{"compound": "TlBa6Lu2Ta3O18", "space_group": "C2/m", "system": "(001) surface", "method": "r2SCAN", "surface energy [J/m2]": 1.10}
{"compound": "Li₁₀Lu₁₀O₁₉", "space_group": "P2, No. 3", "system": "(0 1 0) face", "method": "r2SCAN", "remark": "may be polar", "surface energy [J/m2]": 0.84}
{"compound": "Cu₂CdSiS₄", "space_group": "P2₁/m, No. 11", "system": "(1 0 0) face", "method": "r²SCAN+rVV10", "surface energy [J/m2]": 0.29}
{"compound": "LaCu3SeS2", "space_group": "Pnma", "system": "(010) surface", "method": "r²SCAN+rVV10", "surface energy [J/m2]": 0.73}
{"compound": "Ge₂Si₅H₂", "space_group": "Pm, No. 6", "system": "(0 0 1) face", "method": "r²SCAN+D4", "surface energy [J/m2]": 0.02}
{"compound": "LaYO₃", "space_group": "Ibca, No. 73", "system": "(1 0 1) face", "method": "r2SCAN", "surface energy [J/m2]": 1.07}
{"compound": "NiCuZn₂", "space_group": "Fm3̄m, No. 225", "system": "(1 1 0) face, treated as non-magnetic", "method": "r2SCAN", "surface energy [J/m2]": 1.48}
{"compound": "Na₂Sr₁₀Zn₁₂O₂₂(O₂)", "space_group": "P1, No. 1", "system": "(1 0 1) face", "method": "r2SCAN", "surface energy [J/m2]": 0.74}